{"formula": "Sr2Rh4ZnGa3", "sg": "#21", "xc": "PBEsol", "electronic DOS in a window of about ±0.4 eV centered on the Fermi energy [states/eV per atom]": 0.368}
{"formula": "Ba2Au3CuAs4", "sg": "#21", "case": "lithium atom occupying a gold lattice site (Li_Au) (5-fold site), 1 of 9 replaced", "xc": "vdW-DF-cx", "electronic DOS in a window of about ±0.4 eV centered on the Fermi energy [states/eV per atom]": 0.365}